First-principles data

1. CdZn3Sb2Te3 (P222_1): r2SCAN+rVV10 net magnetic moment μ 0.00 μB per atom